Calculated properties

Hf on Zr's site next to interstitial O in monoclinic ZrO2 (P21/c) (charge -1, spin 1/2, about C1 symmetry, nucleus: Zr with 8 O at 2.06 to 2.37 Å, 2.35 Å from the atom with the most spin) was studied in r²SCAN on HSE06 geometries (remark: this charge is never the stable one; the isotropic part lacks core polarization; in a test radical the isotropic part was over 25% off the all-electron value), where its ⁹¹Zr anisotropic hyperfine coupling constant b (A∥ = a + 2b) equals -0.35 MHz.
Within HSE06, a hydrogen interstitial paired with lanthanum substituting for zirconium in HZO (Pc, monoclinic) (polar orthorhombic phase, Hf and Zr in alternate (001) planes, charge -1, spin 1/2, about C1 symmetry, nucleus: Zr with 7 O at 2.08 to 2.21 Å, 3.29 Å from the atom with the most spin) (remark: hardly checked against measurements for such a metal; this charge is never the stable one; the orbital term is left out, and may be large; the isotropic part lacks core polarization) is found to have a ⁹¹Zr anisotropic hyperfine coupling constant b (A∥ = a + 2b) of -3.84 MHz.